compound; system; theory; remark; infrared intensity (per cell, field normal to the surface) [km/mol]
α-cristobalite SiO2(101) surface with 4.9 single silanol groups per nm²; band of the antisymmetric Ge-O stretch of OH bonded to Ge (one mode per cell) at the reacting site before the step Ge-O-H* + Hf(NMe2)4 → Ge-O-Hf(NMe2)3* + HNMe2 (earlier: GeCl4 binds at O-H and loses Cl as HCl, then H2O replaces the grafted group's Cl with OH, releasing HCl (three times)), 1.6 nm² surface cell; r2SCAN+rVV10; not checked against measurements; 86